Computed values

Crystal, Case, Theory, Bader partial charge q on one hafnium atom lying 3.7 Å from the defect center [e], Bader partial charge q on one oxygen atom lying 3.8 Å from the defect center [e], Bader partial charge q on one oxygen atom lying 3.9 Å from the defect center [e], Bader partial charge q on one oxygen atom lying 5.7 Å from the defect center [e]
monoclinic HfO₂, "S_O–Oᵢ complex, defect charge -2, O site with CN = 3, host d(O–Hf) = 2.04–2.14 Å", DFT (r2SCAN), 2.62, -1.35, -1.28, -1.35